compound, space group, theory, result, measured
wolframite indium orthotantalate(010), -, r2SCAN, adsorption energy of atomic hydrogen on a surface anion 0.31 eV, -
TlCa8Cr7F40, "P-1, No. 2", r2SCAN+U, bulk elastic modulus 55 GPa, -
Mn2Al, I4/mmm, r2SCAN, "rms group velocity of electrons at the Fermi energy 3.30 10⁵ m/s; ħω_p,a 2.82 eV; ħω_p,b 2.82 eV; c-axis plasma frequency 5.84 eV", -
8H-zinc(II) sulfide, -, r2SCAN+rVV10, splitting between the lowest and next conduction bands at the conduction band minimum 0.77 eV; minimum VB1–VB2 splitting over states near the VBM 0.00 eV; minimum eigenvalue of the hole effective-mass tensor 1.03 m₀; effective hole mass m_h* along the direction of largest mass 1.28 m₀; absolute VBM offset between spin channels 0.00 eV; vertical energy spacing from the valence band edge to the next band below 0.00 eV, "ZnS (phase not stated): hole mass 0.58 m_e (300 K, zincblende and wurtzite not distinguished)"